formula & case & functional & remark & infrared intensity lost (per cell, as that of one line of the same height) [km/mol] \\
\hline
amorphous SiO2 with 4.1 OH per nm² & loss peak (mostly the O-H stretch of OH bonded to Si) in the infrared difference spectrum (after less before, reacting groups only, field normal to the surface, 20 cm-1 line width) of the step O-H* + SiMe2(NMe2)2 → O-SiMe(NMe2)2* + CH4, 1.5 nm² cell & r²SCAN+rVV10 & not checked against measurements; one small patch, and a learned potential made the glass; the product may have lower forms & 60 \\
(2×1)-reconstructed Si(001) with all other surface sites left bare & loss peak (mostly the Si-H stretch of SiH bonded to three Si) in the infrared difference spectrum (after less before, reacting groups only, field normal to the surface, 20 cm-1 line width) of the step H* + H* → H2(g) (at the two atoms of one dimer (Si-H and Si-H)), in-plane cell area of 2.4 nm² & r²SCAN+rVV10 & not checked against measurements; this method's intensities are noisy on Si and Ge, and weak ones by twofold or more; the product may have lower forms & 28 \\